Computed values

| compound | system | functional | remark | built-in potential Vbi (n-type Schottky barrier at the top electrode minus that at the bottom, at D = 0) [V] |
|---|---|---|---|---|
| ferroelectric Pca2_1 Hf0.5Zr0.5O2(001) film sandwiched between Mo(110) electrodes under short-circuit conditions | 8 cation planes thick, ordered alloy, bcc Mo strained to fit the film, abrupt single-domain model, polarization counted from cubic fluorite, with Y in place of all the outermost cations and 1/2 O removed for each outermost cation at its top interface | LDA on r2SCAN+rVV10 geometries | not checked against measurements; such voltages were far off in lab checks, mostly with the wrong sign | 0.70 |
| ferroelectric Pca2_1 Hf0.5Zr0.5O2(111) film sandwiched between Ru(0001) electrodes under short-circuit conditions | 6 cation planes thick, ordered alloy, hcp Ru strained to fit the film, abrupt single-domain model, polarization counted from cubic fluorite, with 1/2 F added for each outermost cation at its top interface | TASK on r2SCAN+rVV10 geometries | not checked against measurements; such voltages were far off in lab checks, mostly with the wrong sign | -0.06 |
| a shorted capacitor of polar (Pca21) Hf0.5Zr0.5O2 (001) between W(110) electrodes | 8 cation planes thick, ordered alloy, bcc W strained to fit the film, abrupt single-domain model, polarization counted from cubic fluorite, with 1 O removed for each outermost cation at its top interface | r2SCAN+rVV10 | not checked against measurements; such voltages were far off in lab checks, mostly with the wrong sign | -0.70 |